MS0 gives hexagonal LuHBr₂ (space group P6₃/mmc) a hole mass (harmonic mean over directions) of 1.239 m_e.